| Compound | Symmetry | Case | Theory | Remark | Axial ⁹¹Zr hyperfine coupling b (A∥ = a + 2b) [MHz] |
|---|---|---|---|---|---|
| m-zirconium dioxide | - | complex formed by titanium incorporated on the zirconium sublattice and silicon incorporated on the zirconium sublattice, charge +1, spin 1/2, about C1 symmetry, nucleus: Zr with 7 O at 2.04 to 2.27 Å, 2.24 Å from the atom with the most spin | r²SCAN on HSE06 geometries | a lower, rearranged state exists; the isotropic part lacks core polarization; in a test radical the isotropic part was over 25% off the all-electron value | 0.30 |
| ordered Hf₀.₅Zr₀.₅O₂ | Pc, monoclinic | complex formed by tungsten incorporated on the hafnium sublattice and nitrogen incorporated on the oxygen sublattice, polar orthorhombic phase, Hf and Zr in alternate (001) planes, charge -1, spin 1, on the O site with 2 Hf and 2 Zr at a mean 2.19 Å, about C1 symmetry, nucleus: Zr with 6 O at 2.11 to 2.33 Å and 1 N at 2.18 Å, 3.35 Å from the atom with the most spin | HSE06 | hardly checked against measurements for such a metal; the isotropic part lacks core polarization | -0.69 |
| hexagonal lanthana | P3̄m1, trigonal | complex formed by zirconium incorporated on the lanthanum sublattice and yttrium incorporated on the lanthanum sublattice, charge 0, spin 1/2, about Cs symmetry, nucleus: Zr with 5 O at 2.06 to 2.13 Å, part of the defect and with the most spin | DD-PBE0 on HSE06 geometries | this charge is never the stable one; the isotropic part lacks core polarization | -7.12 |
| alpha-quartz SiO2 | P3221 | Hf on Si's site next to Zr on Si's site, charge -1, spin 1/2, about C1 symmetry, nucleus: Zr with 4 O at 1.97 to 2.00 Å, part of the defect and with the most spin | PBEsol on HSE06 geometries | hardly checked against measurements for such a metal; a lower, rearranged state exists; the orbital term is left out, and may be large; the isotropic part lacks core polarization | -13.5 |
| alpha-aluminum oxide | - | complex formed by a hydrogen interstitial and zirconium incorporated on the aluminum sublattice, charge -2, spin 1, about C3 symmetry, nucleus: Zr with 1 H at 1.78 Å and 6 O at 2.15 to 2.26 Å, part of the defect and with the most spin | r²SCAN on HSE06 geometries | hardly checked against measurements for such a metal; the orbital term is left out, and may be large; the isotropic part lacks core polarization; in a test radical the isotropic part was over 25% off the all-electron value | 6.90 |
| zirconium orthosilicate | I4₁/amd, tetragonal | complex formed by fluorine incorporated on the oxygen sublattice and fluorine incorporated on the oxygen sublattice, charge +1, spin 1/2, about C2 symmetry, nucleus: Zr with 6 O at 2.14 to 2.33 Å and 2 F at 2.32 Å, with the most spin | r²SCAN on HSE06 geometries | hardly checked against measurements for such a metal; this charge is never the stable one; the orbital term is left out, and may be large; the isotropic part lacks core polarization; in a test radical the isotropic part was over 25% off the all-electron value | 24.1 |
| aluminum nitride | - | complex formed by a vacant aluminum site and zirconium incorporated on the aluminum sublattice, charge +1, spin 3/2, about Cs symmetry, nucleus: Zr with 5 N at 1.96 to 2.93 Å, part of the defect, 4.45 Å from the atom with the most spin | DD-PBE0 on HSE06 geometries | the ground state is unsure; the isotropic part lacks core polarization | -0.30 |
| cubic Y2O3 | Ia-3 | Zr on Y's site next to a vacancy of O, charge 0, spin 1/2, on the Y site with 6 O at a mean 2.28 Å, about C1 symmetry, nucleus: Zr with 5 O at 2.08 to 2.32 Å, part of the defect and with the most spin | HSE06 | the isotropic part lacks core polarization | -6.98 |